| Crystal | System | Functional | Remark | one third of the trace of the optical dielectric tensor |
|---|---|---|---|---|
| La-doped, O-deficient tetragonal ZrO2 (P42/nmc) with La on 6.25% of cation sites and compensating vacancies on 1.56% of O sites | cell and ions relaxed to zero stress, single Zr30La2O63 SQS cell | HSE06 | not checked against measurements; the tetragonal cell is distorted, and is tetragonal only on average | 4.67 |